DFT results

| formula | symmetry | case | experiment | theory | remark | result |
|---|---|---|---|---|---|---|
| intermetallic AgSn<sub>4</sub> | P4/nbm | - | - | DFT-LDA | - | calculated band gap 0.00 eV |
| intermetallic CaRhBi | Pnma | (100) surface plane, film thickness 10.9 Å | - | r2SCAN meta-GGA | - | vacuum work function 3.98 eV |
| GeS | R3m | (11-20) surface, 7.5 Å film | bulk GeS (Pnma): band gap 1.7 eV (approximate value) | DFT-LDA | - | calculated band gap 0.88 eV |
| intermetallic Mg<sub>2</sub>ZrIr<sub>3</sub> | Cmmm | - | - | DFT (PBEsol) | - | density of states N(E) averaged over approximately E<sub>F</sub> ± 0.4 eV 0.289 states/eV per atom; VRH shear modulus G 84.64 GPa; aggregate Young's modulus Y (VRH) 218.8 GPa; isotropic Poisson ratio (VRH) 0.293; polycrystalline longitudinal elastic wave velocity v<sub>l</sub> 4.759 km s⁻¹; polycrystalline shear wave velocity 2.576 km s⁻¹ |
| intermetallic ScAgZn<sub>4</sub> | P6<sub>3</sub>mc | - | - | vdW-DF2 | - | calculated band gap 0.00 eV |
| intermetallic LaY<sub>4</sub>Au<sub>5</sub> | P4/mmm | - | - | TM | doubtful: it includes the strain energy of another functional's geometry | formation enthalpy -0.74 eV/atom |
| InGa2P3 | C2 | (100) surface, 11.8 Å film | - | r2SCAN+D3(BJ)-ATM+SOC | - | electron affinity 3.89 eV |
| Sn<sub>3</sub>AsTe<sub>2</sub> | C2/m | (001) surface plane, film thickness 13.1 Å | - | HSE06 hybrid DFT | - | calculated band gap 0.00 eV |
| intermetallic RhCo<sub>6</sub>Ni<sub>2</sub>Al<sub>3</sub> | Fmmm | neutral Al-on-Co antisite (next to 4 Al, 4 Co and 4 Ni), 36 atoms per supercell, pure elements as reference | - | r2SCAN meta-GGA | - | ΔE<sub>f</sub> -0.66 eV |
| Pt4S2Se3Te3 | - | Sb substituting for Te (site 1 of 3) in a sheet, 1 in 6 | - | SCAN+rVV10 | - | calculated occupied-unoccupied gap 0.000 eV |
| La3Pt3Ni | Imm2 | (100) surface, 6.0 Å film | - | r2SCAN meta-GGA | - | mean distance to the closest neighbouring atom 2.719 Å; film thickness (nucleus to nucleus) 4.193 Å; smallest interatomic separation 2.413 Å |
| intermetallic FePt<sub>2</sub>Ni<sub>8</sub> | C2/m | (100) surface plane, film thickness 12.3 Å | - | HSE06 hybrid DFT | doubtful: the cells may be in different spin or electronic states, so their differences needn't come from the stated change | vacuum work function 4.47 eV |